Calculated properties

crystal, space group, system, theory, volume [Å³ per atom]
TiSi6C7, R3m, -, DFT (PBEsol), 10.7
La-Pd-Hg-Ga compound LaPdHgGa2, F222, -, HSE06 hybrid DFT, 21.1
silver zinc indium selenide (AgZn2InSe4), I-42m, -1.5% biaxial strain in the (001) plane, SCAN0, 24.6
Zr-Co-Cu-Zn compound ZrCoCuZn, F-43m, -, HSE06 hybrid DFT, 15.0